First-principles data

With TASK on r2SCAN geometries, we obtain for Zn2SnO4 (P4122) with 6.25% of the Sn atoms replaced by Mo (7.7×10²⁰ cm⁻³) (neutral dopants in a periodic supercell, undoped r2SCAN lattice parameters, without SOC) (remark: not checked against measurements) a Mo contribution to the conduction band minimum of 2.0 % and an exchange splitting of the conduction band minimum (minority minus majority spin) of 0.006 eV.